Computed values

Formula & Space group & Case & Functional & Mean electron effective mass [m_e] & experimental value \\
\hline
γ-copper(I) iodide & F$\bar{4}$3m, cubic & - & r²SCAN & 0.18 & electron mass = 0.3 m_e (from emission band temperature shift, exciton-electron collision emission) \\
AlBN$_{2}$ & P$\bar{4}$m2, tetragonal & -2% (110) biaxial strain & PBEsol & 0.43 & - \\